Task: estimate the WC result for NbIrCu4 (No. 216).
Answer: density of states within about 0.4 eV of the Fermi level 0.366 states/eV per atom

Task: estimate the DFT-HSE06 result for an O dopant on a S site (6-fold site) in V3S4 (trivanadium tetrasulfide) (No. 176) (sublattice concentration 1/16).
Answer: density of states within about 0.4 eV of the Fermi level 0.273 states/eV per atom